Computed values

a substrate-free Hf0.5Zr0.5O2 film 6 cation layers thick, cut parallel to the (-111) plane of the monoclinic P21/c crystal (plane-by-plane Hf–Zr alternation, no passivation, Nd_Hf ×2 and V_O ×1 per 44 Å², dopants in the outermost cation plane) was studied in r2SCAN+rVV10 (remark: not checked against measurements), where its mean Nd ECoN equals 5.45, its average Nd–ligand distance in the first coordination shell equals 2.329 Å, its average Bader charge of Nd equals 2.15 e, its distance between the two closest Nd atoms equals 3.59 Å, its smallest separation between neodymium and a vacant oxygen site equals 2.02 Å and its mean Δ(bond vector) far from dopants equals 0.01 Å.